Calculated properties

compound  system  theory  remark  length of the breaking Ti-N bond in the transition state [Å]  abs(ν_imag) at the TS, rigid slab [cm^-1]  total net Bader charge of the adsorbed species in the TS geometry [e]  zero-point energy correction to the forward activation energy [eV]
reaction Ti(N(CH3)2)2Cl2* → Ti(N(CH3)2)Cl2* + N(CH3)2* on Al-terminated γ-TiAl(110) precovered with 6.6 H per nm²  cell cross-section 1.37 nm^2  rev-vdW-DF2  counts from the reactant's rearranged layer  3.47  115  -1.81  -0.06